[SevenNet-0 (machine-learned potential)] BiCa2O6Ta (space group P4/mmm, no. 123) (remark: without LO-TO splitting): maximum zone-center phonon frequency (no LO-TO splitting) = 768 1/cm
[r2SCAN] MgO2Sn, atomically thin sheet, uniaxially strained by -3% along a shortest lattice vector: total energy per atom referenced to zero strain = 3.924 meV/atom, uniaxial membrane stress (negative in compression) = -0.972 N/m
[MS2] palladium monogermanide (PdGe) (space group P63/mmc, no. 194) (remark: doubtful): Fermi-surface average of vF = 6.983 10⁵ m/s
[LDA] rock-salt RbH (space group Fm-3m), -1% biaxial strain in the (001) plane: CBM effective mass = 0.44 m_e
[PBE+U] Al2Bi2Ni2O9 (space group Pbam, no. 55): lattice parameter a = 7.772 Å, b lattice parameter = 8.488 Å, c = 5.792 Å
[HSE06@PBE] In2GaP2As (space group P3m1): theoretical E_gap = 0.82 eV
[LDA] Ni4AgCuSn2 (space group R-3m), +2.4% uniaxial strain along [1-100]: theoretical E_gap = 0.00 eV
[SCAN] Ba2CuS3 (space group P-6, no. 174): D(E) averaged from about 0.2 eV below to about 0.2 eV above EF = 1.024 states/eV per atom
[PBE] FeNi3 (space group Pmmm, no. 47): calculated density = 8.676 g/cm3, mean NN distance = 2.488 Å, lattice parameter a = 2.496 Å, b lattice parameter = 3.542 Å, c = 5.021 Å, average of the 12 shortest interatomic distances from the Fe site = 2.509 Å
[rev-vdW-DF2] SiO2 (space group Cc), -3.6% uniaxial strain along [010], other dimensions held: total energy per atom referenced to zero strain = 4.499 meV/atom, σ (uniaxial, tension positive) = -2.778 GPa
[PBEsol] Co3Ge3MnPb (space group R3, no. 146): formation energy per atom = 0.01 eV/atom
[SevenNet-l3i5 (machine-learned potential)] CaHf2O6Sr (space group Amm2, no. 38): formation energy per atom = -3.36 eV/atom